formula	space group	system	theory	result	experiment
Rb2Ag2ZrSe3S	P1	-	r2SCAN+rVV10	hole mass (at 7° from [110]) 0.73 m_e; hole mass (at 7° from [1−10]) 0.88 m_e; hole mass (normal to the ab plane) 1.7 m_e	-
PtCuBi$_{2}$O$_{6}$	P2$_{1}$/c	-	r2SCAN	electron density of states mass 7.6 m_e; effective density of conduction states at 300 K 5.3e+20 per cm³; distance to the next conduction band of its spin 0.00 eV; hole mass 2.9 m_e; hole density of states mass 3.6 m_e; effective density of valence states at 300 K 1.7e+20 per cm³	-
BaEuCl2F2	P4mm	-	r2SCAN	magnetisation 0.63 T	-
Cu$_{2}$AgSiS$_{4}$	I-42m	-	r2SCAN	field gradient Vzz (Ag) 5.27 ×10²¹ V/m²; field gradient's asymmetry (Ag) 0.00; field gradient Vzz (Cu) -0.37 ×10²¹ V/m²; field gradient's asymmetry (Cu) 0.00; quadrupole coupling size (Cu) 1.97 MHz; highest NQR line (Cu) 0.987 MHz	-
SnCoCaO$_{4}$	Imma	119Sn Mössbauer spectrum	r2SCAN	isomer shift against CaSnO3 or SnO2 (Sn) 0.29 mm/s; quadrupole splitting (Sn) 0.90 mm/s; field gradient Vzz (Sn) -9.84 ×10²¹ V/m²; field gradient's asymmetry (Sn) 0.79	-
HfZrTiNi4As4	Pm	-	r2SCAN	volume 15.4 Å³ per atom	-
tetragonal rutile vanadium(IV) oxide	-	-	r2SCAN+U shifted to the HSE06 gap	refractive index at long wavelengths 2.75; electronic permittivity 7.58; refractive index at 589 nm 3.30; birefringence at long wavelengths 0.153; birefringence at 589 nm 0.445; onset of direct absorption at 1 per μm 2.10 eV	electronic permittivity = 9 (rutile, along c, 353 K, metallic phase, free-carrier contribution excluded, infrared lattice modes); VO2 (P42/mnm): refractive index = 1.57 (film, at 1000 nm, 341 K, metallic state, at transition)
dipotassium hexachlororuthenate	C2/m	-	r2SCAN+rVV10	mean Bader basin volume (K) 20.9 Å³; mean Bader basin volume (Ru) 12.4 Å³; mean Bader basin volume (Cl) 28.4 Å³	-